DFT (PBEsol) predicts that the close-packed B-type step (triangular microfacet) on the (111) surface of CoSi$_{2}$ (cobalt disilicide) (fluorite structure, unreconstructed, full Si-Co-Si trilayer termination, single-layer step on vicinal (553), terrace width 14.1 Å, second most stable edge in PBEsol at midpoint chemical potentials, lowest-coordinated edge atom 4-fold Si, 1 excess Si per period relative to bulk and terraces) (remark: the same calculation in r2SCAN+rVV10 missed its lab check) has a step-edge formation energy per repeat (Δμ at the centre of the window between the elemental limits) of 1188 meV, a step line energy at the midpoint of the chemical potential range bounded by the pure elements of 316.3 meV/Å, a cobalt-rich step-edge formation energy per repeat (μ_Co at its pure-element value) of 1626 meV and a silicon-rich step-edge formation energy per repeat (μ_Si at its pure-element value) of 751 meV.
LDA on rescaled PBEsol geometries predicts that the step along [010] on the (100) surface of TiN in Fm-3m (unreconstructed, one layer high, from the vicinal (301) surface with terraces 6.3 Å wide) (remark: the same calculation in r2SCAN+rVV10 missed its lab check) has a step formation energy E$_{step}$ per unit cell along the step of 1146 meV and a ledge energy per unit length of 274.1 meV/Å.